Computed values

crystal; space group; functional; high-frequency dielectric constant ε∞ used in the polaron model
Rb2BeSe2; Ibam; perturbation theory for the dielectric response (r2SCAN); 3.81